amorphous InGaZnO4 (cooled at 3 K/ps), O atom (bonded to 1 In, 1 Ga and 1 Zn; 2.97 Å from the defect) at an O vacancy (charge 0; the missing O was bonded to 2 In and 1 Zn; nearest metals Zn at 1.6 Å, In at 1.9 Å, In at 1.9 Å, Ga at 3.3 Å and Zn at 3.6 Å) by DFT-r2SCAN (remark: such values missed their lab check; a learned potential made the glass) => ¹⁷O quadrupole coupling constant (C_Q) 5.64 MHz, quadrupolar asymmetry parameter ηQ 0.22